Simulation summary

With DFT (r2SCAN), we obtain for the (11-20) surface of Pt2CdSn in P-6m2 (4.1 Å film) (remark: doubtful) a mean density of states in a window of roughly ±0.2 eV centred on E_F of 0.584 states/eV per atom.
With TPSS, we obtain for Cr2VO4 in Fd-3m (remark: doubtful: it includes the strain energy of another functional's geometry) an E_form of -1.9 eV per atom.
Calculations on NbFeSb in F-43m with DFT (PBEsol) yield a lattice parameter along the a axis of 5.886 Å. As measured, it has a = 5.95 Å (half-Heusler).
With PET-OMAD-S (machine-learned potential), we obtain for PbSi2C2Sn in Cm a highest zone-center phonon frequency of the computed cell of 812.7 cm⁻¹.
Calculations on neutral Al on the Nb site (Al_Nb) in Nb6AlGa in Pm-3 (32-atom simulation cell, with respect to the elemental phases) with DFT (PBEsol) yield a formation energy E_f of -0.5 eV.
With TPSS, we obtain for SnSiO4 in I41md a m_e* of 0.28 m_e.
With PBE+D3, we obtain for InSn3 in Fm-3m (remark: doubtful: the k-mesh, or the interpolation on it, may be too coarse) an E_form of 0.1 eV per atom.
With rev-vdW-DF2, we obtain for WMoS2Te2 in P-6m2 a lattice parameter along the a axis of 3.344 Å and a length of lattice vector c of 13.21 Å.
With DFT (PBE), we obtain for BaPbTi2O6 in I4mm (remark: doubtful) a harmonic average of the effective mass of holes over crystal directions of 1.550 m_e.
Calculations on InGaN2 in P-4m2 with DFT (PBE) yield a lattice parameter along the a axis of 3.378 Å and a length of lattice vector c of 4.841 Å.
Calculations on a (100)-oriented HfTiO4 surface in P-421m (9.5 Å thick) with hybrid DFT (HSE06) yield a theoretical min. direct gap of 4.618 eV.
Calculations on the (11-20) surface of GaAlNAs in R3m (3.6 Å film) with DFT (PBE) yield a theoretical min. direct gap of 2.224 eV.
Calculations on W2SSe2Te in P3m1 with r²SCAN+D3(BJ) yield a lattice parameter along the a axis of 3.319 Å and a length of lattice vector c of 13.16 Å.
Calculations on Al3GaN4 in Pm-3m with MACE-MPA-0 (machine-learned potential) yield a ΔE_mix vs. Fm-3m AlN and Fm-3m GaN of 50.59 meV/atom.
Calculations on a (110)-oriented zincblende ZnO surface (4.9 Å thick) with DFT (PBE) yield a theoretical min. direct gap of 1.524 eV. Experimentally, bulk ZnO (zinc blende, F-43m) has a band gap of 3.27 eV.
Calculations on B replacing C (B_C) (next to 3 Mo and 3 Nb) in NbWMoC3 in P3m1 (site fraction 1/12) with DFT (PBE) yield a lattice parameter along the a axis of 2.966 Å, a length of lattice vector c of 8.600 Å, a mean dopant–neighbour distance over the 6 closest atoms of 2.257 Å and a relative change in volume per atom of 0.796 %.